Task: estimate the GGA-PBEsol result for Hf2V2CN3 (#12) (ε_biax = +3% in the (100) plane, all other strains zero).
Answer: calculated electronic band gap 0.00 eV

When unstrained LaAlO3 (perovskite, R-3c) is measured, the band gap is 5.6 eV.
Q: What does DFT-LDA give for LaAlO3 (#74) (ε_biax = -3% in the (001) plane, all other strains zero)?
A: The calculated electronic band gap is 3.41 eV.